{"formula": "P42/nmc tetragonal Hf0.5Zr0.5O2, La on 6.25% of cation sites, compensating O vacancies on 1.56% of O sites", "case": "epitaxially strained to the (111) plane of the polar phase at -3% biaxial strain, in its own lowest-energy orientation, single Hf15Zr15La2O63 SQS", "xc": "LDA", "remark": "the same calculation in r2SCAN+rVV10 missed its lab check; the tetragonal cell is distorted, and is tetragonal only on average; functionals disagree widely", "orientationally averaged static dielectric constant, clamped cell": 84.3, "strain-clamped static relative permittivity normal to the film, c axis at about 55° to the normal": 159.4, "lowest principal static dielectric constant at constant strain": 18.2, "intermediate principal clamped static permittivity ε^S": 27.7, "largest principal static dielectric constant at fixed strain": 207.1}
{"formula": "polar Pca2₁ phase of Hf0.5Zr0.5O2 with 9.38 cat.% Cd and compensating vacancies on 4.69% of O sites", "case": "no applied stress, one quasirandom Zr15Hf14Cd3O61 supercell, single-domain homogeneous reversal, Pbcm-mediated, O crossing from one side of the cation planes to the other", "xc": "r2SCAN+rVV10", "remark": "this method missed its lab check; the polar phase is strongly distorted; a more distorted form of the stress-free polar phase is lower; real films switch at far lower fields", "E_c (intrinsic, max. path slope, forward) [MV/cm]": 20.0, "E_c,int from the path's maximum slope, backward direction [MV/cm]": 23.2}
{"formula": "isolated In atom dissolved in a-SiO2 (OH:Si = 1:6)", "case": "for q = +3, averaged over cells with only the lowest-energy site of each counted", "xc": "r2SCAN", "remark": "this method missed its lab check; the glass is a bond-switching model", "first-neighbour distance of the In atom [Å]": 2.12}
{"formula": "gas-phase dissociative ionization e⁻ + BCl2(NHtBu) → BCl(NHtBu) + Cl⁺ + 2 e⁻", "xc": "PBE0-D3(BJ)//ωB97X-D3(BJ)", "remark": "not checked against measurements", "thermodynamic threshold (T = 0 K) [eV]": 17.99}
{"formula": "sinoite (N2OSi2)", "case": "Si monovacancy (V_Si), charge -1, spin 1/2, about C1 symmetry, nucleus: O with 2 Si at 1.63 Å, 2.59 Å from the atom with the most spin", "xc": "HSE06", "remark": "this charge is never the stable one", "Fermi contact hyperfine coupling a_iso of ¹⁷O [MHz]": -9.66, "anisotropic part b of the ¹⁷O hyperfine interaction (A∥ = a_iso + 2b) [MHz]": -8.24, "nuclear quadrupole coupling constant of ¹⁷O [MHz]": -5.27, "η_Q": 0.18, "net spin within the atom's Voronoi cell [electrons]": 0.044, "PAW-sphere s spin population of the atom [electrons]": 0.001}
{"formula": "the Σ51 (551)[1-10] symmetric tilt grain boundary in rock-salt TiN", "xc": "LDA + Landauer transport", "remark": "the same calculation in r2SCAN missed its lab check on pure metals' clean boundaries; its magnetic state is unsure", "specific resistance [fΩ m²]": 0.534, "mean reflection coefficient for electrons [%]": 40.3, "specific Landauer conductance (per unit area) [×10¹⁵ S/m²]": 0.7547}
{"formula": "isolated system of one neutral zirconium atom and one neutral niobium atom", "case": "lowest state found, referenced to the free atoms", "xc": "scalar-relativistic ωB97M-V", "remark": "not checked against measurements", "energy relative to the separated atoms at R = 0.3 Å [eV]": 9994.2, "energy relative to the separated atoms at R = 0.35 Å [eV]": 6727.9, "energy relative to the separated atoms at R = 0.4 Å [eV]": 4782.2, "energy relative to the separated atoms at R = 0.45 Å [eV]": 3394.0, "energy relative to the separated atoms at R = 0.5 Å [eV]": 2424.4, "energy relative to the separated atoms at R = 0.6 Å [eV]": 1341.7}
{"formula": "P-substituted tetragonal MoSi2(110) (one Mo site, 2.3 Å below the Mo/Si-terminated surface)", "case": "P displaced from the lattice site after relaxation", "xc": "RPBE on rescaled rev-vdW-DF2 geometries", "remark": "the same calculation in rev-vdW-DF2 missed its lab check on pure metals; metastable, as a structure with a displaced host atom lies lower", "substitutional impurity formation energy (μ_P set by gaseous PH3 minus 3/2 H2, μ_Mo by bulk solid Mo) [eV]": 3.69, "E_segr from a like site at 4.6 Å depth to this site (negative if exothermic) [eV]": -1.02}
{"formula": "gaseous InH2(SiMe3)", "case": "name: dihydrido(trimethylsilyl)indium", "xc": "ωB97X-D3(BJ)", "charge on the In atom from Hirshfeld population analysis (HPA) [e]": 0.35, "Hirshfeld charge on each terminal H atom bonded to the central In [e]": -0.17, "Hirshfeld charge on the trimethylsilyl ligand [e]": -0.02}
{"formula": "Mo-terminated A15 Mo3Al(001) / 8.2 O atoms per nm² / AlMo2-terminated A15 Mo3Al(001) junction", "case": "bottom-to-top order, close-packed directions parallel", "xc": "RPBE", "remark": "the same calculation in r2SCAN missed its lab check; an idealized interface; a lower structure may exist", "interface-stack work of separation, weakest plane [J m-2]": 2.04}
{"formula": "dissociation of adsorbed CHNH into CNH* and H* on Si-terminated Mo5Si3(110)", "xc": "optB88-vdW//rev-vdW-DF2", "remark": "not checked against measurements", "ΔE_r (each adsorbed species calculated separately) [eV]": 0.37}
{"formula": "amorphous InGaZnO4", "case": "H atom (of a hydroxyl; nearest O at 0.992 and 1.58 Å; its O has Zn at 1.93 Å (which has 4 O), Ga at 1.96 Å (6 O)) at interstitial H (charge -1; as a hydroxyl; nearest metals Zn at 2.2 Å, Ga at 2.2 Å, Ga at 2.6 Å, Zn at 2.8 Å and In at 3.1 Å)", "xc": "LAK on r2SCAN geometries", "remark": "such values missed their lab check, which had only other elements; a learned potential made the glass; metals trap two of the electrons, and in HSE06 such forms are almost never as stable as charge +1; includes a lasting rearrangement of the glass", "electric quadrupole coupling constant C_Q of the ²H nucleus [MHz]": 0.200, "asymmetry parameter η of the electric field gradient tensor": 0.14}
{"formula": "HfO2/SiO2 on Si0.75Ge0.25(001) strained to Si", "case": "O atom (bonded to 2 Si at 1.61 to 1.63 Å with an angle of 147°; 2.6 Å into the amorphous SiO2 from the Si0.75Ge0.25/SiO2 interface at the channel's lower face) in a stack", "xc": "HSE06", "remark": "one small model of the interface; the alloy is an ordered stand-in", "IAO atomic charge of oxygen in the electronic ground state [e]": -0.92}
{"formula": "MoC", "sg": "P-6m2", "case": "Al migration by the vacancy mechanism, on C's site, paired with a vacancy of C", "xc": "PBEsol on r2SCAN geometries", "remark": "not checked against measurements", "E_b(solute–vacancy), with E_b > 0 for attraction [eV]": 0.31}
{"formula": "Au on Ru(0001) in pseudomorphic registry", "xc": "rev-vdW-DF2", "remark": "the same calculation in r2SCAN+rVV10 missed its lab check on wetting", "ΔE_f (ML 1) per atom vs. unstrained bulk metal, negative for wetting [eV]": -0.42, "formation energy per atom of monolayer 2 relative to the unstrained bulk metal [eV]": 0.04, "formation energy per atom of monolayer 3 relative to the unstrained bulk metal [eV]": 0.14, "change in surface energy on adding the first monolayer, relative to the bulk metal [J m-2]": -1.05, "energy released per atom on forming the first monolayer from free gas-phase atoms (positive if exothermic) [eV]": 3.79, "energy cost per atom of placing the first monolayer in the second layer, with the substrate's top layer above it [eV]": 1.47}
{"formula": "dissociative electron ionisation of an isolated OsOF2 molecule into OsOF⁺, atomic fluorine and 2 outgoing electrons", "xc": "B2GP-PLYP-D3(BJ)//ωB97X-D3(BJ)", "remark": "not checked against measurements; a ground state's spin is unsure", "thermodynamic threshold (T = 0 K) [eV]": 14.27}
{"formula": "w-AlN", "case": "P dopant on an Al site (P_Al), ground-state configuration in each charge state", "xc": "HSE06", "remark": "not checked against measurements", "change in defect formation energy at -1.5% volumetric strain under hydrostatic deformation, charge state -2, Fermi level at the VBM [meV]": 222, "change in defect formation energy at +1.5% volumetric strain under hydrostatic deformation, charge state -2, Fermi level at the VBM [meV]": -225, "ΔE_form (-2% biaxial strain, (001) plane, q = -2, E_F at VBM) [meV]": 501, "ΔE_form (+2% biaxial strain, (001) plane, q = -2, E_F at VBM) [meV]": -630, "formation energy at -1% strain under [100] uniaxial stress relative to the unstrained crystal, charge state -2, energetically most favourable orientation, Fermi level at the valence band maximum [meV]": 38, "formation energy at +1% strain under [100] uniaxial stress relative to the unstrained crystal, charge state -2, energetically most favourable orientation, Fermi level at the valence band maximum [meV]": -147}
{"formula": "reaction CHCHCHC* + O* → CCHCHC* + OH* on the Rh(111) surface", "xc": "r2SCAN+rVV10//rev-vdW-DF2", "remark": "the same calculation in rev-vdW-DF2 missed its lab check; the slab's lower magnetic state isn't used", "activation barrier from reactants adsorbed at infinite separation [eV]": 1.43}
{"formula": "wz-GaN:Sc (16.7 at.% of cations) with Sc in unbroken [0001] columns", "case": "Ga40Sc8N48 periodic cell, no epitaxial constraint, relaxed lattice", "xc": "HSE06", "a lattice parameter [Å]": 3.244, "c-axis lattice constant [Å]": 5.192}
{"formula": "surface-bound B atom on a slab of CoSi(100) with Co and Si in the top layer", "case": "B areal density 1.3 nm⁻², minimum-energy site", "xc": "r2SCAN+rVV10 on rescaled rev-vdW-DF2 geometries", "remark": "the same calculation in rev-vdW-DF2 missed its lab check on pure metals; the slab may have a lower magnetic state; the clean slab may be magnetic; run without spin, though it may be magnetic", "ΔE_B = E(B*) + (3/2) E(H2, gas) − E(*) − E(BH3, gas) [eV]": 0.15}
{"formula": "La4C2Br5", "sg": "Immm", "case": "r2SCAN structure, axes a < b < c", "xc": "HSE06 + Boltzmann transport with a constant mean free path", "remark": "the same calculation in r2SCAN missed its lab check; without dispersion, so weakly bound layers or chains may lie too far apart; a component's sign depends on the scattering that is assumed; may not be converged; so anisotropic that a polycrystal's value can lie far from the mean; numerically unsure, as it hardly conducts in one direction", "ordinary Hall coefficient R_0 at 295 K in a weak field parallel to a (negative for electron-like carriers) [×10⁻¹⁰ m³/C]": 39.5, "ordinary R_H at 295 K (H ∥ b, low-field limit, negative if electron-like) [×10⁻¹⁰ m³/C]": -32.0, "low-field ordinary Hall coefficient R_H at 295 K for B ∥ c [×10⁻¹⁰ m³/C]": -17.2, "directionally averaged low-field Hall coefficient R_0 at T = 295 K [×10⁻¹⁰ m³/C]": -3.26}
{"formula": "otherwise bare Si(001)-(2×1)", "case": "reaction PH2* → PH* + H* (decomposition of an adsorbed fragment; the group's H moves to a surface Si atom that is two bonds from its site, and its P atom bonds to a surface Si atom that is two bonds from its site) at the two atoms of one dimer (Si-PH2 and Si-H), in-plane supercell area 2.36 nm²", "xc": "rev-vdW-DF2//r2SCAN+rVV10", "remark": "not checked against measurements; a bare dimer is flat rather than buckled in some state", "reaction energy to the product, at the best site found [eV]": -0.54}
{"formula": "CH3CH2CH2* dissociation to CH3CH2CH* + H* at the (111) surface of platinum", "xc": "harmonic transition-state theory on rev-vdW-DF2", "remark": "this method missed its lab check on barriers", "log10 of the forward rate coefficient in s⁻¹ at 200 °C": 6.8, "log10 of the forward rate coefficient in s⁻¹ at 300 °C": 7.9, "log10 of the forward rate coefficient in s⁻¹ at 400 °C": 8.6, "log10 of the backward rate constant in site⁻¹ s⁻¹ at 300 °C and unit coverages": 6.5}
{"formula": "aluminum (110) surface, bare before adsorption, with 17.8 × 10¹⁴ O atoms/cm² adsorbed", "case": "0.90 nm² slab cell", "xc": "r2SCAN+rVV10", "remark": "a rebuilt layer, which a real surface needn't reach; from a provisional projection", "mean ICOHP for O-Al pairs where the added O binds to 3 Al [eV]": -5.32, "mean BO(O–Al) by ICOBI, added O bonded to 3 Al": 0.52}